Calculated properties

TaPt [Pmma, No. 51], -2% uniaxial strain along [001] by MACE-MPA-0 (machine-learned potential) -> E_strained − E_unstrained 6.716 meV/atom, uniaxial normal stress (compression negative) -6.626 GPa
cubic magnesium peroxide, -4.5% biaxial strain in the (001) plane by PBEsol+D3 -> volume 8.9 A^3/atom